First-principles data

Crystal & Symmetry & Case & Method & Result \\
\hline
RuFe2ZnC & P4/mmm & +2.4% uniaxial strain parallel to [001] & PBEsol & mean transverse strain -0.464 % \\
CaZnSn4 & Immm & - & r2SCAN & density 6.142 g/cm³; mean distance to the nearest neighbour 3.007 Å; lattice constant a 4.256 Å; lattice constant b 6.924 Å; lattice constant c 10.65 Å; mean distance from the Zn site to its 10 nearest neighbours 3.141 Å \\
KBiHf2O6 & R3 & - & r2SCAN & mean electron effective mass 0.51 electron masses \\
CoNi4Si10 & C2/m & -2% uniaxial strain parallel to [001] & PBEsol & density of states within about 0.4 eV of the Fermi level 0.233 states/eV per atom; energy relative to the unstrained cell 4.495 meV/atom; uniaxial stress, positive in tension -5.495 GPa \\